Simulation summary

crystal  space group  method  cell volume per atom [Å³/atom]
Cs4Au3Tl  Pmm2  r2SCAN  43
La2NiAg3  Pmm2  r2SCAN  24
FeZrTaO6  P4_2nm  r²SCAN+U  12
C13H12N2O2  P21  r²SCAN+rVV10  9
Fe8Ge2B3  Pmmn  r2SCAN  10
CdTaO3F  P21/m  r2SCAN  14
Mg5In2Sn2  C2/m  r2SCAN  24
RbMnICl2  P21/m  r²SCAN+U+rVV10  34
RbCuPdS5  P2_1/m  r2SCAN  22
BaIr4Se8  C2/m  r2SCAN  21
Ca2MnAl2Si4BO16  P-1  r²SCAN+U  11
Ra2ZnN2  I4/mmm  r2SCAN  24
Bi2CuNbO6  P2_1/c  r2SCAN  14
NiPt3O8  R-3m  r²SCAN+rVV10  11
NaAgCaF4  Imma  r2SCAN  16
Tl2TmYS4  P2/m  r²SCAN+rVV10  25
BaAuGe3  I4mm  r2SCAN  23
Ra2YUO6  I4/m  r²SCAN+U  17
K2PaU2Se6  C2/m  r²SCAN+rVV10  32
TiNb2Sn  P4/mmm  r2SCAN  18
Y6Pd13Al4  Im-3m  r2SCAN  19
YNi4Sn12  Im-3  r2SCAN  23
KMnGeF5  C2/c  r²SCAN+U  17
Cs2RhCl2F4  I4/mmm  r2SCAN  23
Pt2AgAu  P4mm  r2SCAN  16
HgCdZnF6  P-31c  r2SCAN  14
Sr2CeS4  Pbam  r²SCAN+rVV10  27
Pt2InSe3  P-3m1  r2SCAN  22
SnB2S4  P2_1/c  r2SCAN  19
HgMnS2  R-3m  r2SCAN  22
Ba2SrGa2Al3  P6_3/mmc  r2SCAN  28
TaNb5Ru6  Cmmm  r2SCAN  16